effective-mass theory with HSE06 parameters and dopant level gives Mg-doped GaP (5×10¹⁶ cm⁻³) under +0.4% strain a binding energy of 45.6 meV and a rms radius of 2.48 nm.
rev-vdW-DF2 gives trigonal Tl₂SrXeS₂ [#156] a density of 5.50 g/cm³ and an energy above competing phases of 12 meV/atom.